We ran r²SCAN+rVV10 on the reaction Ru(EtCp)2 → C14H17Ru* + H* (by C-H scission, on the surface's metal atoms; Ru(EtCp)2 = bis(ethylcyclopentadienyl)ruthenium) at a full inhibitor layer of N,N-dimethylaniline (bound by PhNMe2 → C8H10N* + ½ H2; 2.2 per nm²), less one molecule per cell, on bare TiN(100) (1.78 nm² cell) (remark: an unconfirmed saddle; its electronic state is in doubt) and found that its Bader net atomic charge of the reacting Ti at the saddle point is 1.87 e, its Bader net atomic charge of the reacting C at the saddle point is -0.36 e and its Bader net atomic charge of the reacting H at the saddle point is -0.22 e.